{"formula": "RbAu4In6", "sg": "P-6m2, #187", "xc": "r2SCAN", "interband ε2 (0.5 eV)": 119, "interband ε2 (0.75 eV)": 103, "interband ε2 (1 eV)": 71, "interband ε2 (1.25 eV)": 39, "interband ε2 (1.5 eV)": 23, "interband ε2 (2 eV)": 17}
{"formula": "BaPd5Bi2", "sg": "Immm, #71", "xc": "r2SCAN", "interband ε2 (3 eV)": 9.0, "interband ε2 (5 eV)": 6.6}
{"formula": "Au6ZnSn2", "sg": "Cmmm, #65", "xc": "r2SCAN", "interband ε2 (3 eV)": 7.3, "interband ε2 (5 eV)": 5.2}
{"formula": "SrAg5Ge2", "sg": "Immm, #71", "xc": "r2SCAN", "interband ε2 (3 eV)": 8.5, "interband ε2 (5 eV)": 5.8}
{"formula": "FeCo2", "sg": "I4/mmm", "xc": "r2SCAN", "interband ε2 (0.5 eV)": 30, "interband ε2 (0.75 eV)": 23, "interband ε2 (1 eV)": 25, "interband ε2 (1.25 eV)": 21, "interband ε2 (1.5 eV)": 22, "interband ε2 (2 eV)": 24}
{"formula": "Pd4CuGaP", "sg": "P4/mmm, #123", "xc": "r2SCAN", "interband ε2 (3 eV)": 10, "interband ε2 (5 eV)": 6.5}
{"formula": "MgTiNiIr", "sg": "F-43m, #216", "xc": "r2SCAN", "interband ε2 (0.5 eV)": 53, "interband ε2 (0.75 eV)": 38, "interband ε2 (1 eV)": 36, "interband ε2 (1.25 eV)": 23, "interband ε2 (1.5 eV)": 19, "interband ε2 (2 eV)": 17}
{"formula": "Ba2Rh2SnSi", "sg": "P4mm", "xc": "r²SCAN+rVV10", "interband ε2 (3 eV)": 9.3, "interband ε2 (5 eV)": 4.3}
{"formula": "HfZrBiP", "sg": "P-3m1, #164", "xc": "r2SCAN", "interband ε2 (0.5 eV)": 54, "interband ε2 (0.75 eV)": 44, "interband ε2 (1 eV)": 34, "interband ε2 (1.25 eV)": 28, "interband ε2 (1.5 eV)": 22, "interband ε2 (2 eV)": 17}
{"formula": "Y7Sn3C2", "sg": "I4/mmm, #139", "xc": "r2SCAN", "interband ε2 (0.5 eV)": 27, "interband ε2 (0.75 eV)": 15, "interband ε2 (1 eV)": 13, "interband ε2 (1.25 eV)": 16, "interband ε2 (1.5 eV)": 16, "interband ε2 (2 eV)": 17}
{"formula": "Nb2CuGa3", "sg": "P63/mmc, #194", "xc": "r2SCAN", "interband ε2 (0.5 eV)": 51, "interband ε2 (0.75 eV)": 43, "interband ε2 (1 eV)": 34, "interband ε2 (1.25 eV)": 30, "interband ε2 (1.5 eV)": 25, "interband ε2 (2 eV)": 24}
{"formula": "YTiRuSi2", "sg": "I-4m2, #119", "xc": "r2SCAN", "interband ε2 (0.5 eV)": 14, "interband ε2 (0.75 eV)": 26, "interband ε2 (1 eV)": 39, "interband ε2 (1.25 eV)": 27, "interband ε2 (1.5 eV)": 24, "interband ε2 (2 eV)": 23}
{"formula": "ZrFe2P2", "sg": "I4/mmm, #139", "xc": "r2SCAN", "interband ε2 (3 eV)": 14, "interband ε2 (5 eV)": 11}
{"formula": "KH2C10O8S4", "sg": "P-1, #2", "xc": "r2SCAN", "interband ε2 (0.5 eV)": 0.00, "interband ε2 (0.75 eV)": 0.00, "interband ε2 (1 eV)": 0.00, "interband ε2 (1.25 eV)": 0.01, "interband ε2 (1.5 eV)": 0.19, "interband ε2 (2 eV)": 0.66}
{"formula": "SrMgIn2", "sg": "Pnma, #62", "xc": "r2SCAN", "interband ε2 (0.5 eV)": 47, "interband ε2 (0.75 eV)": 30, "interband ε2 (1 eV)": 29, "interband ε2 (1.25 eV)": 38, "interband ε2 (1.5 eV)": 44, "interband ε2 (2 eV)": 34}
{"formula": "LaIrIn", "sg": "Pnma, #62", "xc": "r2SCAN", "interband ε2 (0.5 eV)": 47, "interband ε2 (0.75 eV)": 38, "interband ε2 (1 eV)": 32, "interband ε2 (1.25 eV)": 30, "interband ε2 (1.5 eV)": 26, "interband ε2 (2 eV)": 19}
{"formula": "BaCaRh2N2", "sg": "P-4m2, #115", "xc": "r2SCAN", "interband ε2 (3 eV)": 7.5, "interband ε2 (5 eV)": 3.4}
{"formula": "NiRuIr", "sg": "Imm2, #44", "xc": "r2SCAN", "interband ε2 (0.5 eV)": 149, "interband ε2 (0.75 eV)": 115, "interband ε2 (1 eV)": 104, "interband ε2 (1.25 eV)": 79, "interband ε2 (1.5 eV)": 67, "interband ε2 (2 eV)": 44}
{"formula": "Ta3Mo5", "sg": "P2/m", "xc": "r2SCAN", "interband ε2 (0.5 eV)": 75, "interband ε2 (0.75 eV)": 45, "interband ε2 (1 eV)": 46, "interband ε2 (1.25 eV)": 38, "interband ε2 (1.5 eV)": 32, "interband ε2 (2 eV)": 25}
{"formula": "La3Ag3Al8", "sg": "Immm, #71", "xc": "r2SCAN", "interband ε2 (0.5 eV)": 60, "interband ε2 (0.75 eV)": 47, "interband ε2 (1 eV)": 47, "interband ε2 (1.25 eV)": 35, "interband ε2 (1.5 eV)": 36, "interband ε2 (2 eV)": 29}
{"formula": "Ti5VRu6", "sg": "Immm, #71", "xc": "r2SCAN", "interband ε2 (3 eV)": 29, "interband ε2 (5 eV)": 15}
{"formula": "TiNb12Al3", "sg": "Pmmm, #47", "xc": "r2SCAN", "interband ε2 (0.5 eV)": 121, "interband ε2 (0.75 eV)": 70, "interband ε2 (1 eV)": 53, "interband ε2 (1.25 eV)": 46, "interband ε2 (1.5 eV)": 36, "interband ε2 (2 eV)": 27}
{"formula": "Ba3In4Sn2", "sg": "C2/m", "xc": "r2SCAN", "interband ε2 (3 eV)": 13, "interband ε2 (5 eV)": 5.8}
{"formula": "TiTaMnFe", "sg": "F-43m, #216", "xc": "r2SCAN", "interband ε2 (0.5 eV)": 22, "interband ε2 (0.75 eV)": 14, "interband ε2 (1 eV)": 14, "interband ε2 (1.25 eV)": 19, "interband ε2 (1.5 eV)": 25, "interband ε2 (2 eV)": 34}